Simulation summary

compound	space group	method	result
Rb2Pb3O7	P31m	r2SCAN+rVV10	mass per unit volume 7.08 g cm⁻³; energy above the convex hull of competing phases 185 meV per atom; cohesive energy 3.68 eV atom⁻¹
RbPbF3	R3c	r²SCAN	mass per unit volume 5.66 g cm⁻³; cohesive energy 3.93 eV atom⁻¹
Mn4AsCl5	C2/m	r2SCAN+U+rVV10	mass per unit volume 3.21 g cm⁻³; energy above the convex hull of competing phases -1 meV per atom
cubic CrTl<sub>2</sub>KF<sub>6</sub>	Fm-3m	r2SCAN+U	mass per unit volume 5.98 g cm⁻³; energy above the convex hull of competing phases -2 meV per atom